At the rev-vdW-DF2 with spin-orbit coupling level, a 5-layer stack of WS2 in AbA CaC AcA CaC AbA stacking (sites lettered from the bottom, anions in capitals) (remark: not checked against measurements) shows an avg. ESP at layer 2 atoms minus avg. ESP at layer 1 atoms (bottom-up numbering) of 67.7 mV, an avg. ESP at layer 3 atoms minus avg. ESP at layer 2 atoms (bottom-up numbering) of -0.2 mV, an avg. ESP at layer 4 atoms minus avg. ESP at layer 3 atoms (bottom-up numbering) of 0.2 mV and an avg. ESP at layer 5 atoms minus avg. ESP at layer 4 atoms (bottom-up numbering) of -67.7 mV.

At the LDA level, a 5-layer stack of BN in Ab Bc Cb Ac Ca stacking (bottom-up stacking notation, uppercase anions) (remark: not checked against measurements) shows an avg. ESP at layer 2 atoms minus avg. ESP at layer 1 atoms (bottom-up numbering) of 161.3 mV, an avg. ESP at layer 3 atoms minus avg. ESP at layer 2 atoms (bottom-up numbering) of 0.1 mV, an avg. ESP at layer 4 atoms minus avg. ESP at layer 3 atoms (bottom-up numbering) of -143.3 mV and an avg. ESP at layer 5 atoms minus avg. ESP at layer 4 atoms (bottom-up numbering) of -19.6 mV.

According to rev-vdW-DF2 with spin-orbit coupling, a 5-layer stack of WSe2 in AbA BaB AcA CaC AcA stacking (sites lettered from the bottom, anions in capitals) (remark: not checked against measurements) has an avg. ESP at layer 2 atoms minus avg. ESP at layer 1 atoms (bottom-up numbering) of 8.8 mV, an avg. ESP at layer 3 atoms minus avg. ESP at layer 2 atoms (bottom-up numbering) of -50.9 mV, an avg. ESP at layer 4 atoms minus avg. ESP at layer 3 atoms (bottom-up numbering) of -1.4 mV and an avg. ESP at layer 5 atoms minus avg. ESP at layer 4 atoms (bottom-up numbering) of -9.3 mV.

At the HSE06 on r²SCAN+rVV10 geometries level, a 5-layer stack of MoS2 in AbA CaC AbA CaC AcA stacking (sites lettered from the bottom, anions in capitals) (remark: not checked against measurements) shows an avg. ESP at layer 2 atoms minus avg. ESP at layer 1 atoms (bottom-up numbering) of 56.4 mV, an avg. ESP at layer 3 atoms minus avg. ESP at layer 2 atoms (bottom-up numbering) of -49.8 mV, an avg. ESP at layer 4 atoms minus avg. ESP at layer 3 atoms (bottom-up numbering) of 49.6 mV and an avg. ESP at layer 5 atoms minus avg. ESP at layer 4 atoms (bottom-up numbering) of -6.7 mV.